First-principles data

Cu2CdSnTeSe3 (space group Cm)
functional: HSE06+D3
formation energy from the elements: -0.4 eV per atom